1. KLiB2O4 [P21]: hybrid DFT (HSE06) volume 13.2 Å³ per atom